Simulation summary

We ran SG4 on KIrTe2 (P-3m1) and found that its frequency of the lowest Γ-point optical mode (negative values denote imaginary frequencies) is 89.30 1/cm.

When trigonal Sn3S2Se4 (P3m1, No. 156) is calculated with r²SCAN+D3(BJ) (remark: without LO-TO splitting), the highest optical phonon frequency at Γ is 325 1/cm.

When MnPd5 (P-62m) is calculated with HISS (remark: not the ground state), the bulk elastic modulus is 147 GPa.

When Zn4HgO5 (I4/m) is calculated with DFT (LDA), the formation energy is -1.45 eV per atom.

We ran DFT (r2SCAN) on tetragonal ScZn2Si (P4/mmm, No. 123) and found that its formation energy is -0.40 eV per atom.

When Cs2TeCl2Br4 (I4/mmm) is calculated with DFT (PBEsol), the average volume per atom is 34.5 Å3/atom.

When orthorhombic TlHBr (Immm, No. 71) is calculated with PET-OMat-S (machine-learned potential), the formation energy is -0.66 eV per atom.

We ran LAK on hexagonal BaRu (P6_3/mmc, No. 194) and found that its D(E) averaged from about 0.2 eV below to about 0.2 eV above E_F is 1.700 states/eV per atom and its ⟨v_F⟩ is 3.058 10⁵ m/s.